1. Ti-Al compound Ti4Al3 (Cmmm, orthorhombic), Si_Al center, substituted fraction x = 1/12: r2SCAN meta-GGA near-Fermi-level density of states (DOS, window half-width ≈ 0.4 eV) 0.602 states/eV per atom
2. Sc6As2Te3Se (C2/m, monoclinic), neutral v_Sc center (next to 1 As, 2 Se and 3 Te), cell size N_atoms = 36: DFT-LDA near-Fermi-level density of states (DOS, window half-width ≈ 0.4 eV) 0.481 states/eV per atom
3. WTaS2Se2 (P3m1, trigonal), neutral S_W center, cell size N_atoms = 24: r2SCAN+D3(BJ) near-Fermi-level density of states (DOS, window half-width ≈ 0.4 eV) 0.502 states/eV per atom
4. Nb6CN5 (P-6m2): DFT (PBEsol) near-Fermi-level density of states (DOS, window half-width ≈ 0.4 eV) 0.297 states/eV per atom